Formula; Space group; System; Theory; Remark; Result; experiment
HfSiO4; I41/amd; Ta migration by the interstitial mechanism, zircon-type, charge +2, unpaired electrons: 1; HSE06; -; migration barrier along [0 0 1] 0.34 eV; -
WZ AlAs; -; Si replacing Al; r2SCAN with HSE06 band edges; -; "(+1/0) defect level above the top of the valence band 2.04 eV; (+1/0) defect level below the bottom of the conduction band 0.35 eV; (0/-1) defect level above the top of the valence band 2.07 eV; (0/-1) defect level below the bottom of the conduction band 0.32 eV"; AlAs (F-43m): defect level below the conduction band = 70 meV (for Si, donor, approximate value, photoluminescence and cathodoluminescence), defect level below the conduction band = 0.07 eV (for Si, donor, approximate)
monoclinic ZrO2; P21/c; Hf on Zr's site next to N on O's site; HSE06; -; "metastable (+1/0) defect level above the top of the valence band 1.74 eV; metastable (+1/0) defect level below the bottom of the conduction band 3.46 eV; metastable (0/-1) defect level above the top of the valence band 1.53 eV; metastable (0/-1) defect level below the bottom of the conduction band 3.68 eV"; -
C6H4Ag2N2O5; P21/c; F replacing O, Wyckoff 4e, x = 0.18, y = 0.52, z = 0.25, equilibrated with the competing phases the compound would decompose into; r2SCAN+rVV10 with HSE06 band edges; further charges may be stable; defect formation energy with EF halfway between the VBM and CBM 1.09 eV; -